Simulation summary

slab of Si(110) whose top-layer atoms are each capped with one H, etch step (*Si)(*SiH)2SiH + NF2(g) → (*Si)(*SiH)2Si• + NHF2(g) (NF2• taking H), 1.25 nm² slab model by transition-state theory on rev-vdW-DF2//r²SCAN+rVV10 (remark: r2SCAN+rVV10 missed its lab check on barriers; semilocal DFT tends to lower or remove radicals' barriers) -> log10 of the rate of crossing the barrier in s⁻¹ (from the gas at 1 Torr, per free site, 25 °C) 0.1, log10 of the rate of crossing the barrier in s⁻¹ (from the gas at 1 Torr, per free site, 250 °C) 1.2, log10 of the rate of crossing the barrier in s⁻¹ (from the gas at 1 Torr, per free site, 600 °C) 2.0, log10 of the rate constant of crossing the barrier in s⁻¹ (from the adsorbed state, 25 °C) 8.4